{"compound": "iron chromium carbide (FeCr₃C₄)", "space_group": "Pmmm", "method": "GGA-PBE", "atomic volume [Å³ per atom]": 8.5}
{"compound": "SrSnO₃ (strontium stannate)", "space_group": "Imma", "system": "-3% biaxial strain in the (001) plane", "method": "GGA-PBEsol", "strain energy Es [meV per atom]": 22.39, "mean in-plane stress σ∥ (positive = tensile) [GPa]": -9.155}
{"compound": "La-Ru-Pb compound LaRu₃Pb₂", "space_group": "P6/mmm", "method": "GGA-PBE", "atomic volume [Å³ per atom]": 21.5}
{"compound": "ordered W₀.₁₂₅Mo₀.₈₇₅N", "space_group": "Cm", "system": "at 9 GPa", "method": "GGA-PBE", "longest W–X distance (X = first-shell neighbor) [angstrom]": 2.164, "relative volume variation [%]": -2.563}